First-principles data

| Crystal | Case | Method | Ti-O distance (bond to the leaving group) [Å] |
|---|---|---|---|
| intermediate for Ti-O bond breaking in aqueous H3PO4 etching of TiO2 (cluster model Ti(OH)3-OTi(OH)3) | 2 further explicit waters, etchant at 1 mol/L, a path on which the metal first binds the new group; at this point: with the bond whole and a new group other than water on the metal | B3LYP-D4/C-PCM | 1.899 |